r²SCAN+SOC gives InGeTe₂ (R3̄m) (under uniaxial strain of -0.5% in the [11̄00] direction) a density of states within about 0.2 eV of the Fermi level of 0.383 states/eV per atom, a mean Fermi velocity of 7.618 10⁵ m/s, an energy relative to the unstrained cell of 0.101 meV/atom and a uniaxial stress, positive in tension of -0.252 GPa.